DFT results

Sn3Pb3S2Te4 (space group Pm), +0.5% uniaxial strain along [100] | PET-OMat-S (machine-learned potential) | energy relative to the unstrained cell 0.075 meV/atom | uniaxial stress, positive in tension 0.148 GPa